r2SCAN+D4 predicts that GeSi4H2 (space group P-3m1) has an average volume per atom of 18.0 Å^3/atom. r²SCAN gives Cs6Ta3Ni3Zn4As10 (space group P-4m2) a theoretical density of 6.17 g/cc, a signed distance to the hull of all other phases (positive above) of 31 meV/atom, a cohesive energy (E_coh) of 3.47 eV/atom and an electronic density of states at the Fermi level N(E_F) of 0.17 per eV per atom. r²SCAN gives RbAgZrTeS2 (space group P21/m) a shear modulus μ of 19 GPa and a Young's modulus of 49 GPa. r²SCAN gives the (010) surface of Nb7As2S14 (space group P21) an E_surf of 0.13 J/m². GGA-PBEsol predicts that the (10-13) facet of Ho2ScHfRe6Os2 (space group P3m1) has an E_surf of 2.73 J/m². r²SCAN predicts that Na2Hf5Sn2B8 (space group P-3m1) has a relative area of the most exposed facet family in the Wulff construction of 75 % and an elongation of the crystal's equilibrium form of 1. r²SCAN predicts that K4Tl2PbHg8CdS16 (space group F222) has a shear modulus μ of 10 GPa and a Young's modulus of 26 GPa. GW (G0W0 from r2SCAN) predicts that gamma-germanium nitride (start: r²SCAN) has a theoretical energy band gap of 3.65 eV. r²SCAN predicts that Rh3SnBi (space group Pnma) has a ΔH_f of -0.27 eV/atom. r²SCAN gives the (102) facet of MgB2C2 (space group Pbcm) an E_vac − E_VBM of 4.54 eV. r²SCAN gives Sc4Zr5C6N2HF (space group R3m) a theoretical density of 5.36 g/cc, a signed distance to the hull of all other phases (positive above) of 29 meV/atom, a cohesive energy (E_coh) of 6.83 eV/atom and an electronic density of states at the Fermi level N(E_F) of 0.10 per eV per atom. r²SCAN predicts that Sc6AsS5 (space group C2/m) has a shear modulus μ of 60 GPa and a Young's modulus of 150 GPa.